First-principles data

TiRb2F6 (space group P63mc) / HSE06 / theoretical band gap 7.26 eV